- triclinic Zr3Y3Sb2As4 in #2: HSE06 density of electronic states g(E) within roughly 0.4 eV on either side of the Fermi level 0.369 states/eV per atom, energy of mixing ΔE_mix (reference states: YZrSb2 and YZrAs2, both in space group R-3m) 24.61 meV per atom